Calculated properties

r2SCAN meta-GGA gives TcRh3 [P-3m1] a formation energy of 0.0 eV/atom. r²SCAN+rVV10 predicts that Hf2BCl2 [R-3m, rhombohedral] has a formation energy of -1.5 eV/atom. r2SCAN meta-GGA predicts that BaCa2Sb2 [P-3m1] has a formation energy of -1.3 eV/atom. r2SCAN meta-GGA gives Au2K [P6/mmm, hexagonal] a formation energy of -0.2 eV/atom.